GGA-PBE predicts that a neutral Sc monovacancy (VSc) in cubic ScLu₃S₄ [Pm-3m] (32-atom simulation cell, with respect to the elemental phases) (remark: doubtful) has an energy of formation of 0.24 eV.
PW91 predicts that a neutral S monovacancy (VS) in hexagonal SnTaS₂ [P6₃/mmc] (32-atom simulation cell, with respect to the elemental phases) (remark: doubtful: it includes the strain energy of another functional's geometry) has an energy of formation of 3.32 eV.
PET-MAD-S 1.6 (machine-learned potential) predicts that a neutral Mo vacancy in WMoTe4 [P-6m2] (24-atom cell, from the pure elements) (remark: doubtful: it includes the strain energy of another functional's geometry) has an energy of formation of 2.70 eV.
GGA-PBEsol gives the neutral S self-interstitial (Sᵢ) in NiAs-type TiS (supercell size: 36 atoms, chemical potential limit: S-rich) an energy of formation of 3.68 eV.
r²SCAN predicts that a neutral Ge monovacancy (VGe) (10-fold site) in orthorhombic MoGeSi [Pmn2₁] (24-atom simulation cell, with respect to the elemental phases) (remark: doubtful: it includes the strain energy of another functional's geometry) has an energy of formation of 3.42 eV.
GGA-PBE gives a neutral As monovacancy (VAs) (site 4 of 6) in monoclinic Al₅GaAs₆ [Cm] (36-atom simulation cell, with respect to the elemental phases) (remark: doubtful) an energy of formation of 3.33 eV.
GGA-PBE gives a neutral Hf-on-Bi antisite in HfPdBi [I4mm] (27-atom cell, from the pure elements) an energy of formation of -0.37 eV.
PET-OMat-S (machine-learned potential) predicts that a neutral Co monovacancy (VCo) in monoclinic CoCl₂ [C2/m] (supercell size: 36 atoms, chemical potential limit: Co-rich) (remark: doubtful: it includes the strain energy of another functional's geometry) has an energy of formation of 1.17 eV.
vdW-DF-cx gives a neutral Mo vacancy (next to 6 S) in MoWS3Se [P3m1] (36-atom cell, from the pure elements) (remark: doubtful: it includes the strain energy of another functional's geometry) an energy of formation of 6.86 eV.
MS2 gives a neutral O interstitial in InAl3O6 [R3] (40-atom cell, from the pure elements) (remark: doubtful: it includes the strain energy of another functional's geometry) an energy of formation of 2.03 eV.
r²SCAN predicts that a neutral Cr monovacancy (VCr) in tetragonal Cr₂MgO₄ [I4₁/amd] (28-atom simulation cell, with respect to the elemental phases) (remark: doubtful) has an energy of formation of 6.79 eV.
GGA-PBEsol predicts that a neutral Pt monovacancy (VPt) (next to 6 Ga and 7 Pt) in orthorhombic Ga₃Pt₅ [Cmmm] (supercell size: 32 atoms, chemical potential limit: Ga-rich) has an energy of formation of 0.09 eV.